{"compound": "K2MoOF5", "space_group": "I4mm, #107", "method": "RS-DDH", "computed band gap [eV]": 6.2}
{"compound": "WO2", "space_group": "Fm-3m", "system": "In substituting for W, 1 in 8", "method": "PET-MAD-S 1.6 (machine-learned potential)", "energy of substitution [eV]": -1.3}
{"compound": "Sc4SiSe3", "space_group": "I4/mmm, #139", "system": "neutral V_Si center, periodic cell with 32 atoms", "method": "MS-PBEl", "electronic density of states near the Fermi level (within about 0.4 eV) [states/eV per atom]": 0.469}
{"compound": "ZrRhCuIn", "system": "film, in (110) orientation,, roughly 9 angstroms thick", "method": "vdW-DF3-opt2", "electronic density of states near the Fermi level (within about 0.2 eV) [states/eV per atom]": 0.718}
{"compound": "TiW2", "space_group": "I4/mmm, #139", "system": "(100) slab, film 11.0 angstroms in thickness", "method": "DFT (r2SCAN)", "γ_surf [J/m^2]": 3.3}
{"compound": "Co3GaAl2", "space_group": "P4/mmm, #123", "system": "(110) slab, film 6.0 angstroms in thickness", "method": "DFT (r2SCAN)", "electronic density of states near the Fermi level (within about 0.2 eV) [states/eV per atom]": 0.783}
{"compound": "Y3Fe2B2N3", "space_group": "I4/mmm", "system": "(100) surface, 5.1 Å film", "method": "PET-OMat-S (machine-learned potential)", "γ_surf [J/m^2]": 2.1}
{"compound": "HfTi3C3N", "space_group": "R3m, #160", "system": "Na_Hf center, substitution level 1/4", "method": "PET-OMat-S (machine-learned potential)", "energy of substitution [eV]": 5.0}
{"compound": "ReB2-type ruthenium diboride", "method": "WC", "electronic density of states near the Fermi level (within about 0.2 eV) [states/eV per atom]": 0.378}
{"compound": "RhGa4", "space_group": "P-421c, #114", "system": "(001) slab, film 9.7 angstroms in thickness", "method": "DFT (PBEsol)", "electron work function [eV]": 4.4}
{"compound": "Pt2GeSi2", "space_group": "P21/m", "method": "hybrid DFT (HSE06)", "computed band gap [eV]": 0.0}
{"compound": "Ti2InN MAX phase", "system": "Sb_Ti center, substitution level 1/16", "method": "DFT (PBEsol)", "electronic density of states near the Fermi level (within about 0.4 eV) [states/eV per atom]": 0.556}
{"compound": "MgPt5Ag2", "space_group": "I4/mmm, #139", "method": "DFT (r2SCAN)", "mean atomic volume [Å3/atom]": 16}
{"compound": "Ba2Cu4Zn5", "space_group": "C2/m, #12", "system": "(001) slab, film 6.2 angstroms in thickness", "method": "BLYP", "electron work function [eV]": 1.9}
{"compound": "Ca3Ir2Zn3", "space_group": "Cmcm, #63", "system": "(001) slab, film 22.2 angstroms in thickness", "method": "DFT (LDA)", "computed band gap [eV]": 0.0}
{"compound": "Pd7Au5", "space_group": "C2/m", "system": "(100) surface, 6.4 Å film", "method": "DFT (r2SCAN)", "average nearest-neighbor distance [angstrom]": 2.789, "z_max − z_min of the slab's atomic positions [angstrom]": 4.934, "minimum interatomic distance [angstrom]": 2.774}
{"compound": "SrCu12", "space_group": "C2/m, #12", "system": "neutral V_Cu center (12-fold site), periodic cell with 26 atoms", "method": "DFT (PBEsol)", "electronic density of states near the Fermi level (within about 0.4 eV) [states/eV per atom]": 0.337}
{"compound": "Co4ZnGa3", "space_group": "P4/mmm, #123", "system": "(110) slab, film 4.0 angstroms in thickness", "method": "hybrid DFT (HSE06)", "computed band gap [eV]": 0.0}
{"compound": "Au4Ag7", "space_group": "P-6m2, #187", "system": "Cd_Au center (11-fold site), substitution level 1/16", "method": "MS-B86bl", "electronic density of states near the Fermi level (within about 0.4 eV) [states/eV per atom]": 0.286}
{"compound": "gold (Au)", "space_group": "C2/m, #12", "system": "Pt_Au center (site 2 of 2), substitution level 1/27", "method": "DFT (PBEsol)", "remark": "doubtful", "electronic density of states near the Fermi level (within about 0.4 eV) [states/eV per atom]": 0.263}
{"compound": "Ba2PtSi", "space_group": "R3m, #160", "system": "neutral V_Si center, 28-atom host supercell, chemical potentials taken from the elemental phases", "method": "hybrid DFT (HSE06)", "remark": "doubtful: it includes the strain energy of another functional's geometry", "ΔEf [eV]": 1.3}
{"compound": "K3Mn2O8", "space_group": "R-3m", "method": "BEEF-vdW", "electronic density of states near the Fermi level (within about 0.4 eV) [states/eV per atom]": 0.452, "spin polarization near the Fermi level [%]": 65.78, "maximum site-projected spin moment [μB]": 0.413}
{"compound": "Hf3TaPt4Si4", "space_group": "Pm, #6", "method": "r2SCAN+SOC", "formation energy per atom [eV per atom]": -1.0}
{"compound": "Fr2ZnTe2", "space_group": "C2/c", "system": "neutral Zn vacancy, 30-atom cell", "method": "HISS", "computed largest Eg near the Fermi energy [eV]": 1.556, "total magnetization of the cell [μB]": 2, "maximum site-projected spin moment [μB]": 0.281}